Calculated properties

RPBE on r2SCAN+rVV10 geometries gives a lone Pd atom on free-standing graphene with a six-atom hole made by deleting a single ring (remark: the same calculation in r2SCAN+rVV10 missed its lab check) a binding energy (at its deepest site, against the free atom, positive if bound) of 5.96 eV and an energy relative to an adatom on the pristine sheet (at its deepest site) of -5.30 eV.
rev-vdW-DF2 on r2SCAN+rVV10 geometries gives a single Ti adatom on freestanding graphene with a four-atom hole (one C and its three neighbours) passivated by one H per rim atom (6 rim atoms) (remark: the same calculation in r2SCAN+rVV10 missed its lab check) a binding energy (at its deepest site, against the free atom, positive if bound) of 3.06 eV, an energy relative to the free atom (at the transition state for passing through) of -2.87 eV, an energy relative to an adatom on the pristine sheet (at its deepest site) of -1.29 eV and an energy relative to an adatom on the pristine sheet (at the transition state for passing through) of -1.10 eV.
rev-vdW-DF2 predicts that one Ir atom on free-standing monolayer 1H-TaS2 with one Ta vacancy (remark: the same calculation in r2SCAN+rVV10 missed its lab check) has a binding energy (at its deepest site, against the free atom, positive if bound) of 11.71 eV, an energy relative to the free atom (at the transition state for passing through) of -7.27 eV, an energy relative to bulk Ir (at its deepest site) of -4.00 eV, an energy relative to bulk Ir (at the transition state for passing through) of 0.44 eV, an energy relative to an adatom on the pristine sheet (at its deepest site) of -6.03 eV and an energy relative to an adatom on the pristine sheet (at the transition state for passing through) of -1.58 eV.
rev-vdW-DF2 on r2SCAN+rVV10 geometries gives K adatom on a free-standing 1T-PtSe2 monolayer with a nearest-neighbour Se divacancy across the layer, one vacancy in the top and one in the bottom face (remark: the same calculation in r2SCAN+rVV10 missed its lab check) a binding energy (at its deepest site, against the free atom, positive if bound) of 2.80 eV, an energy relative to the free atom (at the transition state for passing through) of -0.29 eV, an energy relative to an adatom on the pristine sheet (at its deepest site) of -1.02 eV and an energy relative to an adatom on the pristine sheet (at the transition state for passing through) of 1.50 eV.
HSE06+rVV10 on r2SCAN+rVV10 geometries predicts that one Sn atom on free-standing pristine monolayer 1T-HfS2 (remark: the same calculation in r2SCAN+rVV10 missed its lab check; may not be converged) has a binding energy (at its deepest site, against the free atom, positive if bound) of 1.88 eV and an energy relative to the free atom (at the transition state for passing through) of 2.27 eV.
RPBE on rescaled r2SCAN geometries predicts that the P_Cu–P_Cu defect pair in cubic Cu (Fm-3m) (4.42 Å pair in a 108-site cell, parent sites 4.37 Å apart, 2 host atoms common to both first shells) (remark: the same calculation in r2SCAN missed its lab check on indium's pairs in Cu and Ag) has a binding energy (positive if they attract) of -0.012 eV.
rev-vdW-DF2 on r2SCAN+rVV10 geometries predicts that a lone Al atom on free-standing graphene with a six-atom hole made by deleting a single ring (remark: the same calculation in r2SCAN+rVV10 missed its lab check) has a binding energy (at its deepest site, against the free atom, positive if bound) of 6.82 eV and an energy relative to an adatom on the pristine sheet (at its deepest site) of -5.68 eV.
r2SCAN+rVV10 predicts that one Y atom on free-standing monolayer 1T-PtSe2 with one Se vacancy in the upper face (remark: this method missed its lab check; a lower state that displaces an atom of the sheet isn't counted) has a binding energy (at its deepest site, against the free atom, positive if bound) of 6.75 eV, an energy relative to bulk Y (at its deepest site) of -2.42 eV and an energy relative to an adatom on the pristine sheet (at its deepest site) of -2.17 eV.
RPBE on r2SCAN+rVV10 geometries predicts that single Pt atom on suspended monolayer h-BN with a B monovacancy, 2% biaxial tension applied (remark: the same calculation in r2SCAN+rVV10 missed its lab check) has a binding energy (at its deepest site, against the free atom, positive if bound) of 6.19 eV, an energy relative to the free atom (at the transition state for passing through) of -4.99 eV, an energy relative to an adatom on the pristine sheet (at its deepest site) of -5.05 eV and an energy relative to an adatom on the pristine sheet (at the transition state for passing through) of -3.85 eV.
HSE06+rVV10 on r2SCAN+rVV10 geometries gives one Ir atom on free-standing monolayer 1T-HfSe2 with two Se vacancies, one in each face and as close as they can be (remark: the same calculation in r2SCAN+rVV10 missed its lab check; the empty opening is metastable) a binding energy (at its deepest site, against the free atom, positive if bound) of 8.37 eV, an energy relative to the free atom (at the transition state for passing through) of -6.79 eV, an energy relative to an adatom on the pristine sheet (at its deepest site) of -3.59 eV and an energy relative to an adatom on the pristine sheet (at the transition state for passing through) of -2.01 eV.
r2SCAN+rVV10 predicts that one Au atom on free-standing graphene with a 21.8° tilt boundary of pentagons and heptagons (remark: this method missed its lab check) has a binding energy (at its deepest site, against the free atom, positive if bound) of 0.74 eV, an energy relative to the free atom (at the transition state for passing through) of 6.18 eV, an energy relative to bulk Au (at its deepest site) of 3.07 eV, an energy relative to bulk Au (at the transition state for passing through) of 9.99 eV, an energy relative to an adatom on the pristine sheet (at its deepest site) of -0.24 eV and an energy relative to an adatom on the pristine sheet (at the transition state for passing through) of 6.68 eV.
rev-vdW-DF2 on r2SCAN+rVV10 geometries predicts that one lithium atom on an unsupported 1T-phase TiS2 monolayer with one sulfur vacancy on the upper side (remark: the same calculation in r2SCAN+rVV10 missed its lab check) has a binding energy (at its deepest site, against the free atom, positive if bound) of 3.31 eV, an energy relative to the free atom (at the transition state for passing through) of -1.20 eV, an energy relative to an adatom on the pristine sheet (at its deepest site) of 0.09 eV and an energy relative to an adatom on the pristine sheet (at the transition state for passing through) of 2.19 eV.